Calculated properties

We ran RPBE//r²SCAN+rVV10 on the reaction Ir(MeCp)(chd) → C12H14Ir* + H* (by C-H scission; Ir(MeCp)(chd) = (1,3-cyclohexadiene)(methylcyclopentadienyl)iridium) on clean Cu(111) surface (surface cell area 0.88 nm²) (remark: not checked against measurements) and found that its reaction energy (from the separated reactants to the adsorbed products, with the surface annealed) is 1.65 eV. We ran HSE06-D3(BJ)//r²SCAN+rVV10 on tricarbonyl(trimethylenemethane)ruthenium adsorbed on a full inhibitor layer of aniline (bound by aniline → C6H6N* + H*; 1.7 per nm²) on bare amorphous HfO2 surface (surface cell area 1.19 nm²) (remark: not checked against measurements; one patch of a glass that a learned potential made) and found that its molecular adsorption energy (negative if bound) is -0.90 eV. We ran transition-state theory on r²SCAN+rVV10 on the reaction Ru(tmm)(CO)3 → RuC7H6O3* (in which the surface's O-H bond parts; Ru(tmm)(CO)3 = tricarbonyl(trimethylenemethane)ruthenium) at a full inhibitor layer of aniline (bound by aniline + OH* → C6H6N* + H2O; 3.3 per nm²) on hydroxylated hexagonal La2O3(0001), with 10.0 OH per nm² (1.20 nm² cell, gas at 10 Pa) (remark: not checked against measurements; the inhibitors move aside, over an unknown barrier; the slab has a lower form; the surface has many forms, and lower ones may exist; with estimated vibrations) and found that its Arrhenius activation energy of the reaction from the adsorbed state (250 °C) is 1.80 eV, its log10 of the prefactor of the reaction from the adsorbed state in s⁻¹ (250 °C) is 12.3, its log10 of the rate constant of the reaction from the adsorbed state in s⁻¹ (250 °C) is -5.0 and its log10 of the reaction probability per collision (250 °C) is -16.9. We ran transition-state theory on optB88-vdW//r²SCAN+rVV10 on WF6 adsorbed on a full inhibitor layer of (dimethylamino)trimethylsilane (bound by SiMe3(NMe2) + H* → SiC3H9* + C2H7N; 2.7 per nm²) on amorphous Al2O3 with 7.2 OH per 100 Å² of surface (A = 1.11 nm², P = 10 Pa) (remark: not checked against measurements; one patch of a glass that a learned potential made; the slab has a lower form; with estimated vibrations) and found that its log10 of the equilibrium fractional coverage by the intact molecule, ignoring reactions (400 °C) is -8.6. When the reaction [C4H4N]* + Mo(CO)6 → [C4H4N]Mo(CO)5* + CO at a full inhibitor layer of pyrrole (bound by pyrrole → C4H4N* + ½ H2; 3.9 per nm²) on clean TiN(100) surface (surface cell area 1.78 nm²) is calculated with rev-vdW-DF2//r²SCAN+rVV10 (remark: not checked against measurements; an unconfirmed saddle), the transition-state energy (relative to the separated reactants) is 0.89 eV and the activation barrier (from the adsorbed state) is 1.22 eV. When the reaction [C4H9S]* + Hf(NMe2)4 → NMe2* + [C4H9S]Hf(NMe2)3 (Hf(NMe2)4 = tetrakis(dimethylamido)hafnium) at a full inhibitor layer of butanethiol (bound by BuSH → C4H9S* + ½ H2; 6.1 per nm²), less one molecule per cell, on clean W(110) surface (surface cell area 1.48 nm²) is calculated with r²SCAN+rVV10 (remark: not checked against measurements; from a constrained structure, not a true saddle; the reference layer relaxed to a lower form), the transition-state energy (relative to the separated reactants) is 4.54 eV and the activation barrier (from the adsorbed state) is 5.20 eV. When the reaction Hf(NMe2)4 → C8H23HfN4* + H* (by C-H scission, on the surface's metal atoms; Hf(NMe2)4 = tetrakis(dimethylamido)hafnium) at a full inhibitor layer of aniline (bound by aniline → C6H6N* + ½ H2; 3.9 per nm²) on Mo(110) + (2×1)-O(3-fold hollow) at θ = 1/2 (A = 1.82 nm², P = 10 Pa) is calculated with transition-state theory on rev-vdW-DF2//r²SCAN+rVV10 (remark: not checked against measurements; a product has no bond to the surface, and might desorb; assumes that the H is carried off; the inhibitors move aside, over an unknown barrier; with estimated vibrations), the log10 of the net rate per site in s⁻¹, ignoring competing reactions (150 °C) is -20.1, the log10 of the net rate per site in s⁻¹, ignoring competing reactions (250 °C) is -17.7 and the log10 of the net rate per site in s⁻¹, ignoring competing reactions (350 °C) is -16.0. We ran transition-state theory on r²SCAN+rVV10 on the reaction RuO4 → RuO3* + O* on clean Rh(111) surface (A = 0.99 nm², P = 10 Pa) (remark: this method missed its lab check on sticking probabilities; a higher saddle may lie on the way; a lower path may exist; r2SCAN+rVV10's magnetism here may be an artefact) and found that its log10 of the reverse rate constant in s⁻¹ (250 °C) is 4.2 and its log10 of the reaction probability per collision (250 °C) is 0.0.